Q: What does DD-PBE0 on HSE06 geometries give for Si-site Mg neighboring H at an interstitial site (Mg$_{\mathrm{Si}}$–H$_{\mathrm{i}}$) in low quartz (silicon(IV) oxide) (charge 0, spin 1/2, about C1 symmetry, nucleus: H with 1 O at 0.97 Å, part of the defect, 2.61 Å from the atom with the most spin)?
A: The A$_{iso}$(¹H) is 0.08 MHz, the electron–nuclear dipolar coupling A$_{dip}$ of ¹H (A∥ = A$_{iso}$ + 2A_dip) is 2.30 MHz and the Voronoi spin population of the atom is -0.002 electrons.